When Hf4MnIr2 (space group #166) is calculated with r²SCAN, the Fermi-level density of states g(E_F) in the presence of SOC is 0.56 per eV per atom and the cohesive energy including spin-orbit coupling is 6.40 eV/atom.
We ran r²SCAN on HfCuAu4 (space group C2/m) and found that its hafnium electric field gradient (V_zz) is 7.06 ×10²¹ V/m², its Hf-site field-gradient asymmetry parameter is 0.64, its unsigned quadrupole coupling constant (QCC) of Hf is 576 MHz, its highest-frequency Hf NQR line is 118 MHz, its copper electric field gradient (V_zz) is -0.93 ×10²¹ V/m² and its Cu-site field-gradient asymmetry parameter is 0.17.
When NaTlNpF6 (space group P-31c) is calculated with HSE06, the calculated minimum direct energy gap is 4.16 eV.
We ran HSE06 on TlMnZrF7 (space group #63) and found that its calculated minimum direct energy gap is 5.75 eV and its calculated band gap in the presence of spin-orbit coupling is 5.45 eV.
We ran r²SCAN on Mn5ON4 (space group #71) and found that its mean Mn Bader volume is 8.1 Å^3, its mean O Bader volume is 10.8 Å^3 and its mean N Bader volume is 10.9 Å^3.
When Cu5Ge (space group #12) is calculated with r²SCAN, the shear modulus is 44.9 GPa, the E-modulus is 123 GPa, the Poisson's ratio is 0.36, the ρ_calc is 8.98 g/cm³, the bulk modulus under hydrostatic loading is 151 GPa and the universal anisotropy index (5G_V/G_R + K_V/K_R − 6) is 2.6.
When CaLa2Ni3Pt6 (space group #166) is calculated with r²SCAN, the distance between the nearest nickel and platinum atoms is 2.54 Å, the distance between the nearest lanthanum and platinum atoms is 3.09 Å and the distance between the nearest calcium and nickel atoms is 3.14 Å.
We ran r2SCAN+rVV10 on K3Ce3PaS8 (space group #166) and found that its E_VBM − E_VBM(opposite spin) is 2.44 eV and its E_CBM(opposite spin) − E_CBM is 0.22 eV.
We ran r²SCAN on GaSnS2 (space group I4/mcm) and found that its C11 is 68.2 GPa, its C12 is 29.8 GPa, its C13 is 17.8 GPa, its C33 is 115 GPa, its C44 is 9.6 GPa and its C66 is 4.2 GPa.
We ran r2SCAN+rVV10 on beta-Hg2MoO4 (space group P21/c) and found that its average electron effective mass is 1.40 m0.
When TaPt9In2 (space group #123) is calculated with r²SCAN, the Fermi-level density of states g(E_F) in the presence of SOC is 0.43 per eV per atom.
We ran r2SCAN+rVV10 on C3BiH9 (space group #2) and found that its hydrostatic pressure coefficient of the energy gap is -146 meV/GPa, its calculated volume deformation potential of the band gap a_V is 1.19 eV, its calculated slope of the minimum direct gap vs. ln(V/V_0) is 0.87 eV and its bulk modulus under hydrostatic loading is 8.1 GPa.
We ran r²SCAN on Zr2FeRu5B2 (space group #127) and found that its zirconium electric field gradient (V_zz) is 5.55 ×10²¹ V/m², its Zr-site field-gradient asymmetry parameter is 0.68, its unsigned quadrupole coupling constant (QCC) of Zr is 23.6 MHz, its highest-frequency Zr NQR line is 6.59 MHz, its iron electric field gradient (V_zz) is -0.28 ×10²¹ V/m² and its Fe-site field-gradient asymmetry parameter is 0.00.
We ran r²SCAN on NaLiTlSb (space group #216) and found that its E_hull is 41 meV/atom, its cohesive energy of the solid is 2.25 eV/atom, its ρ_calc is 6.06 g/cm³ and its DFT+SOC formation energy is -0.419 eV/atom.
We ran r²SCAN on BaMnGa3 (space group #221) and found that its barium electric field gradient (V_zz) is 0.00 ×10²¹ V/m², its manganese electric field gradient (V_zz) is 0.00 ×10²¹ V/m², its gallium electric field gradient (V_zz) is -15.7 ×10²¹ V/m², its Ga-site field-gradient asymmetry parameter is 0.00, its unsigned quadrupole coupling constant (QCC) of Ga is 64.9 MHz and its highest-frequency Ga NQR line is 32.4 MHz.
We ran r²SCAN on BaPtAuAl5 (space group Imm2) and found that its reflectance trough wavelength is 570 nm and its R at the reflectance dip is 50 %.
We ran r2SCAN+rVV10 on NaZnInCl6 (space group P-31c) and found that its conduction-band density-of-states effective mass is 0.58 m0, its effective conduction band density of states (300 K) is 1.1e+19 cm⁻³, its splitting between the lowest and second-lowest conduction bands is 0.27 eV, its effective mass of a hole (m*_h) is 5.0 m0, its hole density-of-states effective mass is 14 m0 and its effective DOS N_v (T = 300 K) is 1.3e+21 cm⁻³.
We ran r2SCAN shifted to the HSE06 gap on Rb2HgB9Se9 (space group #2) and found that its direct absorption onset at α = 1 μm⁻¹ is 3.11 eV, its calculated optical absorption onset relative to E_g is 0.27 eV, its direct absorption onset at α = 10 μm⁻¹ is 3.39 eV, its α at 589 nm (direct transitions only) is 0.00 per μm and its photovoltaic efficiency limit of a 0.5 μm film from direct optical transitions is 3.4 %.
We ran r2SCAN+rVV10 shifted to the HSE06 gap on Cs3Tb2TmS6 (space group C2/m) and found that its static index of refraction (electronic only) is 2.18, its electronic part of the relative permittivity (ε_el) is 4.75, its n(589 nm) is 2.28, its Δn (long-wavelength limit) is 0.055, its refractive-index anisotropy at 589 nm is 0.070 and its Abbe no. is 15.
When BaPb2(CO3)2F2 (space group #166) is calculated with r2SCAN+rVV10, the energy separation between the two highest valence bands is 0.05 eV.
When PdRhO3 (space group Cmmm) is calculated with r²SCAN, the density of states at the Fermi level is 0.28 per eV per atom.
We ran r2SCAN+rVV10 on La4PdPtI2 (space group #10) and found that its Drude plasma frequency is 2.52 eV, its rms band velocity at the Fermi level is 3.04 ×10⁵ m/s, its figure of merit ρ_0λ is 25.2 ×10⁻¹⁶ Ω m², its min. plasma freq. is 0.90 eV, its maximum plasma frequency is 3.05 eV and its ρλ product along the best axis is 17.6 ×10⁻¹⁶ Ω m².
We ran HSE06 on VIBr3 (space group Pmn21) and found that its calculated minimum direct energy gap is 1.65 eV and its calculated band gap in the presence of spin-orbit coupling is 1.56 eV.
When HfTi2Al (space group #123) is calculated with r²SCAN, the magnitude of the Ti spin magnetic moment with spin-orbit coupling is 0.66 μB.
We ran r2SCAN+rVV10 on Cs2LiNbS4 (space group #2) and found that its C45 is -0.3 GPa, its C46 is 0.6 GPa and its C56 is 0.4 GPa.
We ran r2SCAN + spin-orbit coupling on LaIrF6 (space group #225) and found that its SO split-off energy is 0.77 eV, its spin splitting ΔE_VB is 0.00 meV, its VB spin-splitting coefficient α is 0.00 eV Å, its SOC-induced conduction-band spin splitting is 0.00 meV and its conduction-band spin-splitting constant α is 0.00 eV Å.
We ran r²SCAN on Sr4TlSn3 (space group #25) and found that its Fermi-level density of states g(E_F) in the presence of SOC is 0.27 per eV per atom.
We ran r²SCAN on ZrTiAu6 (space group #12) and found that its Fermi-level density of states g(E_F) in the presence of SOC is 0.48 per eV per atom.
We ran r2SCAN+rVV10 on YI3 (yttrium(III) iodide) (space group #148) and found that its hydrostatic pressure coefficient of the energy gap is -294 meV/GPa, its calculated volume deformation potential of the band gap a_V is 3.45 eV, its calculated slope of the minimum direct gap vs. ln(V/V_0) is 1.90 eV and its bulk modulus under hydrostatic loading is 11.8 GPa.
When Tl3HoSc2Se6 (space group #12) is calculated with r2SCAN+rVV10, the effective hole mass along the ab-plane normal is 0.14 m0, the m_h* along a is 0.49 m0 and the effective hole mass parallel to b is 0.50 m0.
When HfGa (space group #141) is calculated with r²SCAN, the bare intraband plasma frequency ħω_p is 3.56 eV, the unscreened plasma energy (minimum over polarisation directions) is 2.50 eV, the lowest plasmon energy ħω_pl is 15.62 eV, the plasmonic figure of merit −ε′/ε″ at 633 nm is 0.00, the solar absorptance α_s (opaque) is 48 % and the daylight transmission at 10 nm thickness is 35 %.
When Ir5Zn (space group #123) is calculated with r²SCAN, the V/N is 14.1 Å³/atom.